Calculated properties

Calculations on Bi at the Fe position (site 2 of 4) in Fe13Ge3 (Pm-3m, No. 221) (substitution level 1/26) with r²SCAN yield a near-Fermi-level density of states (DOS, window half-width ≈ 0.4 eV) of 0.703 states/eV per atom, a spin polarisation near the Fermi level of -49.49 %, a total magnetization of the cell of 63.41 Bohr magnetons and a largest atomic spin magnetic moment of 2.888 Bohr magnetons.
With MS-PBEl, we obtain for Sc2Zr6SO (Fm-3m, No. 225) a near-Fermi-level density of states (DOS, window half-width ≈ 0.4 eV) of 0.729 states/eV per atom and a mixing energy relative to ScZr3O and ScZr3S in the Pm-3m structure of -58.32 meV per atom.
Calculations on a neutral missing Cu atom (10-fold site) in Co3Cu3Al8 (P-1, No. 2) (supercell of 28 atoms) with PBEsol (remark: doubtful: it relaxed to a cell whose proportions differ from the given one's by over 8%) yield a near-Fermi-level density of states (DOS, window half-width ≈ 0.4 eV) of 0.395 states/eV per atom.
With r2SCAN+D3(BJ), we obtain for Cs2MoBr6 (Fm-3m, No. 225) a near-Fermi-level density of states (DOS, window half-width ≈ 0.4 eV) of 0.421 states/eV per atom, a spin polarisation near the Fermi level of 99.88 % and a largest atomic spin magnetic moment of 1.702 Bohr magnetons.
With PBEsol, we obtain for BaIrPtS4O2 (C2, No. 5) a near-Fermi-level density of states (DOS, window half-width ≈ 0.4 eV) of 0.673 states/eV per atom.
Calculations on MgLa2CBi (P4/mmm) with AM05 (remark: doubtful) yield a near-Fermi-level density of states (DOS, window half-width ≈ 0.4 eV) of 0.508 states/eV per atom.
With PBEsol, we obtain for a neutral missing Ag atom (site 3 of 4) in Ag2In (P-6m2, No. 187) (supercell of 48 atoms) (remark: doubtful) a near-Fermi-level density of states (DOS, window half-width ≈ 0.4 eV) of 0.252 states/eV per atom.
Calculations on ordered ZrTa2MoSi0.5Ge1.5 (C2, No. 5) with r²SCAN yield a near-Fermi-level density of states (DOS, window half-width ≈ 0.4 eV) of 0.650 states/eV per atom and a mixing energy relative to ZrTa2MoSi2 and ZrTa2MoGe2 in the Fmm2 structure of 0.809 meV per atom.
With SCAN, we obtain for a neutral missing S atom in La3Sb2S (P-3m1, No. 164) (supercell of 24 atoms) a near-Fermi-level density of states (DOS, window half-width ≈ 0.4 eV) of 0.440 states/eV per atom.
Calculations on W at the Pd position in TaPd (P4/nmm, No. 129) (W doping level: 25%) with v2-sregTM yield a near-Fermi-level density of states (DOS, window half-width ≈ 0.4 eV) of 0.746 states/eV per atom.
Calculations on ZrTi3Co2Ni2Ge4 (Pm) with HSE06 yield a near-Fermi-level density of states (DOS, window half-width ≈ 0.4 eV) of 0.444 states/eV per atom and a mixing energy relative to Zr2CoNiGe2 and Ti2CoNiGe2 in the Pmc21 structure of 14.22 meV per atom.
With PBEsol, we obtain for W4AlSe8 (F-43m) a near-Fermi-level density of states (DOS, window half-width ≈ 0.4 eV) of 0.558 states/eV per atom.